Calculated properties

1. trigonal TiTa2S6 (P-31m): r2SCAN+rVV10 V/N 19.4 Å³/atom
2. NiAl5 (I4/mcm): DFT-r2SCAN magnetic moment 0.00 μB per atom
3. monoclinic calcium squarate (C2/m): DFT-r2SCAN static relative permittivity 6.4
4. monoclinic CsSnF5 (Cm): DFT-r2SCAN formation energy per atom -2.82 eV atom⁻¹